ThRuSi3 (I4mm), (100) surface, 4.2 Å film by HSE → work function 4.17 eV
Al2GaInO6 (C2/c), (0 0 1)-oriented surface, t_film = 7.8 Å by r2SCAN+D3(BJ) → surface energy 1.65 J/m2
Al4Cu5Ni (P3m1) by GGA-PBEsol → lattice constant a 2.657 Å, lattice constant c 21.16 Å
Pd2UGe2 (I4/mmm), (1 0 0)-oriented surface, t_film = 4.1 Å by DFT-LDA (remark: not the ground state; doubtful: it includes the strain energy of another functional's geometry) → surface energy 1.62 J/m2
Sr2Pb (Pnma), (001) surface, 10.1 Å film by r²SCAN → electron affinity 2.40 eV
Cu13Au3 (Amm2) by SOGGA → density of states within about 0.4 eV of the Fermi level 0.294 states/eV per atom
ZnN6 (P1), Zn-site In, substitution level 1/4 by BLYP+D3 → net spin moment of the cell 1 μB, largest spin moment on one atom 0.444 μB
Cu2Cs2SSe (Amm2), (0 1 0)-oriented surface, t_film = 8.0 Å by PET-OMat-S (machine-learned potential) → surface energy 0.28 J/m2